| compound | space group | functional | formation energy [eV per atom] |
|---|---|---|---|
| Sc2InGaN4 | Amm2 | PET-MAD-S 1.6 (machine-learned potential) | -1.07 |